DFT results

Cr adatom on a free-standing GaSe monolayer containing a single top-layer Se vacancy / rev-vdW-DF2 on r²SCAN+rVV10 geometries (remark: the same calculation in r2SCAN+rVV10 missed its lab check) / E_bind at the most favourable binding site, free-atom reference, positive when bound 3.55 eV / energy at the global minimum site vs. adatom on the pristine sheet -2.40 eV
regular C-C bond with added H near the interface of SiO2 on the polar faces of 4H-SiC (model 4), d = 1.1 Å into 4H-SiC, interface 1: SiO2/Si-face 4H-SiC(0001) / DFT-r2SCAN (remark: one site in one model; the defect moves or rebonds away from this site; the passivant doesn't stay bonded at the defect; not checked against measurements) / energy released on binding a free H atom, with the defect in charge state +1 both before and after 3.98 eV
gas-phase dissociation InEt2(hmds)⁻ → InEt2⁻ + hmds, hmds: bis(trimethylsilyl)amido / ωB97M-V//ωB97X-D3(BJ) (remark: not checked against measurements) / reaction energy for dissociation at 0 K 3.08 eV
amorphous In-Ga-Zn oxide (In:Ga:Zn = 1:1:2), O atom (bonded to 2 In, 1 Ga and 1 Zn; 2.78 Å from the defect) at an O vacancy holding one H (charge +1; as H on metal; the missing O was bonded to 1 In, 1 Ga and 2 Zn; nearest metals Zn at 1.6 Å, In at 2.0 Å, Ga at 2.5 Å, Zn at 3.1 Å and Zn at 3.3 Å) / DFT-r2SCAN (remark: such values missed their lab check; a learned potential made the glass; includes a lasting rearrangement of the glass) / C_Q (e²qQ/h) of ¹⁷O 3.79 MHz / asymmetry parameter of the nuclear quadrupole interaction 0.66
a free-standing (001) film of 4 cation layers cut from polar orthorhombic (Pca21) ZrO2, polar axis c, with 1 × (OH⁻ added on the positive face and H⁺ added on the negative face) per 27 Å² cell / LDA on r²SCAN+rVV10 geometries (remark: not checked against measurements) / γ_surf (mean of both faces, relative to the crystal and free H2O at 0 K) 1.24 J/m² / E − E_ref (ref.: bulk monoclinic P21/c with isolated H2O at 0 K) 557.7 meV per cation / E(parent bulk) − E(monoclinic P21/c bulk) 40.1 meV per cation
the reaction Ir(CH2CHCH2)3(g) + Al(CH3)3(g) → IrAl(s) + 6 C2H4(g) / RPBE//rev-vdW-DF2 (remark: this method missed its lab check, putting depositions too far uphill) / E_elec(products) − E_elec(reactants) -1.14 eV / free energy change of the reaction at 200 °C, 1 bar of each gas -4.05 eV / free energy change of the reaction at 300 °C, 1 bar of each gas -4.62 eV / free energy change of the reaction at 400 °C, 1 bar of each gas -5.17 eV
baddeleyite-type HfO2, point defect Pd_Hf, net spin moment: 2 μB for charge +2, 1 μB for charge +1 / HISS (remark: such values missed their lab check) / reorganization energy in charge state +2, from the optimized geometry of charge state +1 1.14 eV / Huang–Rhys factor in charge state +2, starting from the geometry of charge state +1 39 / effective phonon energy at charge +2, +2/+1 configuration coordinate 24 meV / reorganization energy in charge state +1, from the optimized geometry of charge state +2 1.09 eV / Huang–Rhys factor in charge state +1, starting from the geometry of charge state +2 35 / effective phonon energy at charge +1, +2/+1 configuration coordinate 25 meV
amorphous In-Ga oxide (In:Ga = 1:1), O atom (bonded to 2 In and 1 Ga; 3.27 Å from the defect) at interstitial H (charge +1; as a hydroxyl; nearest metals In at 2.7 Å, In at 2.7 Å, In at 2.9 Å, Ga at 2.9 Å and In at 3.0 Å) / DFT-r2SCAN (remark: such values missed their lab check; a learned potential made the glass) / C_Q (e²qQ/h) of ¹⁷O 5.44 MHz / asymmetry parameter of the nuclear quadrupole interaction 0.42
two H sitting in one O vacancy of amorphous InGaZnO4, site average / HSE06 + transition-state theory with r²SCAN prefactors (remark: a learned potential made the glass; not checked against measurements; a larger cell would probably lower r2SCAN's barrier at some sites) / log10 of the lowest-barrier hop rate per second, two H on metals → H2, charge 0, 100 °C -3.8 / log10 of the lowest-barrier hop rate per second, two H on metals → H2, charge 0, 250 °C 1.1 / log10 of the lowest-barrier hop rate per second, two H on metals → H2, charge 0, 400 °C 3.8
gaseous Ba(MeCp)2 / PBE0-D3(BJ) / shortest center-to-ligand Ba-C distance 2.901 Å / longest Ba-C bond length, centre to ligand 2.950 Å / IAO net atomic charge on the central barium atom 1.93 e / net atomic charge of the central barium atom by Bader partitioning 1.45 e
SiO2(101) surface (α-cristobalite) bearing 4.9 OH/nm² as single silanols, reaction O-AlMe2* + H → O-AlMe* + CH4 (ligand's removal by a hydrogen atom; following O-H* + AlMe3 → O-AlMe2* + CH4; the grafted Al is bonded to one O and one OH of the surface), 1.63 nm² supercell / ωB97M-V//r²SCAN+rVV10 (remark: not checked against measurements) / adsorption energy prior to reaction, negative for binding 0.05 eV / overall reaction energy, from separated reactants to separated products -0.74 eV / reaction energy from separated reactants to adsorbed products, before desorption -0.95 eV / desorption energy of the gaseous product 0.21 eV
ordered Hf0.5Zr0.5O2 in Pc, no. 7, point defect Al_Zr, polar orthorhombic phase, Hf and Zr in alternate (001) planes, charge 0, spin 1/2, about C1 symmetry, nucleus: Zr with 7 O at 2.03 to 2.31 Å, 4.79 Å from the atom with the most spin / DFT-HSE06 (remark: a lower, rearranged state exists) / e²qQ/h (⁹¹Zr) 23.4 MHz / nuclear quadrupole coupling asymmetry η 0.82 / spin-up minus spin-down electron count in the atom's Voronoi cell 0.001 electrons
a-SiC:H with 42 at.% H (modeled as Si40C44H60), reaction Si-CH3 + HCl → Si-Cl + CH4 of one molecule with one Si-CH3 bond, one representative site: d(Si–C) = 1.89 Å, attacked Si neighbors 4 C, leaving C neighbors 3 H + 1 Si, ∠Si–C–X = 111°, 111°, 112° from this bond / transition-state theory on r²SCAN+rVV10 (remark: not checked against measurements; the glass is a bond-switching model; no tunnelling or back reaction) / log10(A/s⁻¹) at 900 °C (ZPE term included in A) 12.7
dissociative electron capture by gaseous POCl2 to give POCl + Cl⁻ / r²SCAN-D4//ωB97X-D3(BJ) (remark: not checked against measurements) / thermochemical threshold Eth(0 K) -1.60 eV
cadmoselite (CdSe), point defect Cu_Cd / DFT-HSE06 / nearest-neighbour distance dNN of Cu (neighbour: Se), charge 0 2.42 Å / off-center displacement of Cu (charge state 0) 0.02 Å / nearest-neighbour distance dNN of Cu (neighbour: Se), charge -1 2.45 Å / off-center displacement of Cu (charge state -1) 0.02 Å
gas-phase reaction BiMe2Ph → BiMe2 + Ph / a collision-limit estimate on ωB97M(2)//PBE0-D3(BJ) (remark: not checked against measurements) / upper bound on log10(k∞/s⁻¹) at 200 °C -10.2 / upper bound on log10(k∞/s⁻¹) at 300 °C -5.1 / upper bound on log10(k∞/s⁻¹) at 400 °C -1.5
Ta(CH3OH)(CH3O)N* decomposition to Ta(CH3O)N* and CH3OH* over the N-terminated (10-11) facet of epsilon-TaN / r²SCAN+rVV10//rev-vdW-DF2 (remark: the same calculation in rev-vdW-DF2 missed its lab check; the barrier may be far too high, as the path may not begin at the reactant's lowest pose) / energy barrier for the surface reaction from the adsorbed initial state 0.79 eV
an extra Mg atom in silicon-rich hydrogenated amorphous silicon nitride (SiN:H) with 13% H, charge +2, Fermi level at mid-gap, mean over cells' lowest sites / DD-PBE0 on r²SCAN geometries (remark: not checked against measurements; the glass is a bond-switching model) / solution energy referenced to the isolated Mg atom -0.82 eV
bare Cu(111), Cl atom (in Cl5Si2; bonded to Si, and to Cu of the surface) of reacted Si2Cl6 (split into Cl5Si2 (on Cu) and Cl (on Cu)), coverage 1.14 per nm² / RPBE ΔSCF on r²SCAN+rVV10 geometries (remark: not checked against measurements; other products may be lower) / Cl 2p3/2 binding energy plus the adsorbate-free surface's work function minus the 2p3/2 binding energy of Cl bonded to Si in gaseous Si2Cl6 -2.09 eV
dissociative electron capture by gaseous GeCl3I to give GeCl2I + Cl⁻ / r²SCAN-D4//ωB97X-D3(BJ) (remark: not checked against measurements) / thermochemical threshold Eth(0 K) 0.00 eV
amorphous In-Ga-Zn oxide (In:Ga:Zn = 2:1:2), O atom (bonded to 3 In; 3.40 Å from the defect) at an O vacancy (charge +2; the missing O was bonded to 2 In, 1 Ga and 1 Zn; nearest metals Zn at 2.0 Å, Ga at 2.4 Å, In at 2.4 Å, In at 2.4 Å and Zn at 3.2 Å) / HSE06 on r²SCAN geometries (remark: such values missed their lab check; a learned potential made the glass; includes a lasting rearrangement of the glass) / C_Q (e²qQ/h) of ¹⁷O 5.26 MHz
Y-doped wurtzite AlN with Y on 25% of cation sites, filling adjacent (0001) planes one after another, Al36Y12N48 supercell, zero stress / r²SCAN+rVV10 (remark: the cell is held, and may deform if free) / effective polar phonon frequency perpendicular to c 548 cm-1 / c-axis effective polar phonon wavenumber 557 cm-1
formation of SiF2(NHSiH3)2 and SiH3(NH2) from HF and SiF(NHSiH3)3 in aqueous solution, 1 M in pure H2O, no dissociation, no explicit solvent waters / DLPNO-CCSD(T)/CBS//B3LYP-D4 plus ωB97M-V/SMD solvation (remark: checked against only a few measurements; the continuum hydrates HF too weakly) / ΔG of reaction (25 °C) -67.9 kJ mol⁻¹
gaseous TaMe2, name: dimethyltantalum / B2GP-PLYP-D3(BJ)//ωB97X-D3(BJ) (remark: spin-contaminated) / E_elec(S = 3/2) − E_elec(S = 1/2) 0.14 eV
amorphous Ga-Zn oxide (Ga:Zn = 1:1), H atom (neighbours Ga at 1.70 Å (which has 3 O), Ga at 1.75 Å (2 O); nearest O at 2.72 and 2.80 Å) at an O vacancy holding one H (charge 0; as H on metal; the missing O was bonded to 2 Ga and 1 Zn; nearest metals Ga at 1.6 Å, Ga at 1.9 Å, Zn at 2.5 Å, Zn at 3.0 Å and Zn at 3.3 Å) / HSE06 on r²SCAN geometries (remark: not checked against measurements; a learned potential made the glass; this form is never the stable one in HSE06) / one-third of the trace of the ¹H hyperfine tensor 112 MHz / ¹H A-tensor principal value (smallest by absolute value) 105 MHz / intermediate-magnitude principal value of the ¹H hyperfine tensor 107 MHz / ¹H HFCC (largest-magnitude principal component) 125 MHz
substitutional Nb at the W site in a freestanding 2H-WS2 monolayer under a tensile biaxial strain of 4% / dielectric-dependent range-separated hybrid r²SCAN (remark: a charge is only barely stable) / favoured charge state q for EF in the middle of the gap -1 e / most positive thermodynamically stable charge 1 e / most negative stable charge state -1 e
RuAl(110)/Pca2_1-Hf0.5Zr0.5O2(001)/RuAl(110) heterostructure under short-circuit boundary conditions, 8 cation planes thick, ordered alloy, CsCl-type RuAl strained to fit the film, abrupt single-domain model, polarization counted from cubic fluorite, polarized from bottom to top, with one O moved from the film's outermost layer into the electrode at the bottom interface, one per 79 Å², neutral cell / r²SCAN+rVV10 (remark: not checked against measurements) / minimum vacancy–zirconium separation after structural relaxation 2.23 Å / minimum vacancy–ruthenium separation after structural relaxation 1.94 Å / minimum vacancy–oxygen separation after structural relaxation 2.47 Å / minimum vacancy–hafnium separation after structural relaxation 2.23 Å / minimum vacancy–aluminum separation after structural relaxation 1.94 Å / distance from the moved O to the nearest Ru (after relaxation) 2.11 Å
an O vacancy holding two H in amorphous In-Ga oxide (In:Ga = 3:1), 8 sampled sites that can trap electrons, Fermi level at the conduction band minimum / HSE06 (relaxed in HSE06) (remark: a learned potential made the glass; not checked against measurements) / share of sites most stable in charge state +2 100 %
gas-phase ion-pair dissociation e⁻ + AlFBr2 → AlBr2⁺ + F⁻ + e⁻ / ωB97M-V//ωB97X-D3(BJ) (remark: not checked against measurements) / thermochemical threshold Eth(0 K) 10.69 eV
hexagonal B2Re in P63/mmc, no. 194, after r2SCAN structural relaxation / LAK + Boltzmann transport with a constant mean free path (remark: the same calculation in r2SCAN missed its lab check; the mean Hall coefficient's sign depends on the scattering that is assumed; so anisotropic that a polycrystal's value can lie far from the mean) / 295 K ordinary Hall coeff. (low field, B along a, − for electrons, + for holes) 1.75 ×10⁻¹⁰ m³/C / RH (ordinary, B → 0, B ∥ c, T = 295 K, negative if electron-like) -2.00 ×10⁻¹⁰ m³/C / orientation-averaged normal Hall coefficient at 295 K (low field, negative for n-type conduction) 0.498 ×10⁻¹⁰ m³/C
Cl on O's site in amorphous In-Zn oxide (In:Zn = 2:1), at an O site originally bonded to In at 2.11 Å, In at 2.14 Å, In at 2.16 Å, Zn at 2.39 Å, Fermi level at the conduction band minimum, against ½Cl2 and ½O2 / HSE06 (relaxed in HSE06) (remark: a learned potential made the glass; not checked against measurements; one site in one model; includes a lasting rearrangement of the glass) / E^f (q = -1) 2.56 eV
MgCl2(10-14), ligand transfer Cl* + H(Me2amd) → Me2amd* + HCl (Me2amd = N,N'-dimethylacetamidinate), which hands Me2amd to a top Mg atom (originally bonded to 5 Cl), 1.56 nm² supercell / r²SCAN+rVV10 (remark: not checked against measurements) / pre-reaction adsorption energy, negative for a bound state -1.46 eV / reaction energy from the separated reactants to the adsorbed products, before desorption 0.38 eV / ΔEr between separated reactants and separated products, surface in its lowest-lying structure found 0.41 eV